First-principles data

With PBEsol, we obtain for CoNiSi2 (Pmc21) (-1% isotropic strain within the (001) plane) a calculated band gap of 0.00 eV.

Calculations on kyanite (Al2O5Si) (ε_[100] = -0.8%, uniaxial) with PBE0@PBE yield a calculated band gap of 8.54 eV. Experiment gives unstrained Al2O5Si (kyanite, P-1) a band gap of 9.4 eV (300 K, normal-incidence specular reflectance).

With rVV10, we obtain for C6HI2N3O6 (C2) a calculated band gap of 1.66 eV.

Calculations on AsNa6PS8 (Pm) (+2% strain along the [001] axis, no transverse cell relaxation) with SG4 yield a calculated band gap of 2.20 eV.

Calculations on Al6MgSc (P4/mmm) (under biaxial strain of +1% in the (001) plane, other dimensions fixed) with HSE06 yield a calculated band gap of 0.00 eV.

Calculations on N4Sn3Y (P63/mmc) with HSE06 yield a calculated band gap of 0.00 eV.

With TASK, we obtain for InSbSeTe2 (R3m) a calculated band gap of 0.68 eV.

Calculations on AlFe2Ir2SnTi2 (P-4m2) (ε_[110] = -1%, uniaxial) with HISS yield a calculated band gap of 0.00 eV.

Calculations on AgCuPd8 (P4/m) with HSE06 yield a calculated band gap of 0.00 eV.

With HSE06, we obtain for Al3As3InSb (P3m1) (under biaxial strain of +2% in the (0001) plane, other dimensions fixed) a calculated band gap of 1.01 eV.

Calculations on O4Ru (C2/c) (under 1.5 GPa pressure) with LAK yield a calculated band gap of 2.78 eV.

Calculations on Cu2O7P2 (P21/c) with PBEsol yield a calculated band gap of 0.00 eV.

Calculations on CoNi12Sn3 (P4/mmm) with vdW-DF2 yield a calculated band gap of 0.00 eV.

With r2SCAN, we obtain for BaO7Sc4 (Pmn21) (in the BaGa4O7 lattice) a calculated band gap of 4.49 eV.

With rVV10, we obtain for C5H6N2O4 (P-1) (+1% isotropic strain within the (010) plane) a calculated band gap of 3.05 eV.

Calculations on BaFeO6Te (P312) with M08-SO yield a calculated band gap of 5.93 eV.

Calculations on O11SrTa4 (P6322) (under 12 GPa pressure) with HSE06 yield a calculated band gap of 5.33 eV.

Calculations on In3Se4 (R-3m) (ε_[1-100] = -3.6%, uniaxial) with TASK yield a calculated band gap of 0.00 eV. In experiments on In3Se4 (phase not stated), the optical gap is 0.55 eV (approximate, self-doped n-type).

With HSE06, we obtain for In2S8Zn5 (I-4m2) (+1.6% strain along the [110] axis, no transverse cell relaxation) a calculated band gap of 2.59 eV. As measured, unstrained In2S8Zn5 (hexagonal) has a band gap of 2.84 eV.

Calculations on NbS5SeSn2 (P3m1) with LDA yield a calculated band gap of 0.00 eV.

Calculations on BeCd5SSe5 (P3m1) with PBE0 yield a calculated band gap of 2.33 eV.

Calculations on CdPd5Sb (P4/mmm) (in the Pd5InSb lattice) with HSE06 yield a calculated band gap of 0.00 eV.

With PBEsol, we obtain for B2FeIrLu (I-4m2) a calculated band gap of 0.00 eV.

Calculations on As2Sn2Te5 (P3m1) (P3m1 site ordering, fraction of unlike pairs = 21%) with LDA yield a calculated band gap of 0.00 eV.